Q: What does r2SCAN+rVV10 give for a substrate-free HfO$_2$ film 8 cation layers thick, cut parallel to the (112) plane of the tetragonal P42/nmc crystal (indexed on a 3.6 × 3.6 × 5.2 Å cell, with 3 HCl taken up on each face per 36 Å² cell) (remark: not checked against measurements; it may have no barrier to the lower form; only metastable)?
A: The diagonal component of the surface stress tensor along the 5.04 Å cell edge (tension positive) is -2.35 N/m and the absolute in-plane shear surface stress parallel to the 5.04 Å cell edge is 0.55 N/m.